Calculated properties

Within rev-vdW-DF2, InGa2NSb2 (Cm) is found to have a density of states within about 0.2 eV of the Fermi level of 0.158 states/eV per atom.

Within r2SCAN+SOC, SrNb2Cu2 (I4/mmm, #139) (same cell size and shape as SrNb2Ir2) is found to have a density of states within about 0.2 eV of the Fermi level of 1.500 states/eV per atom.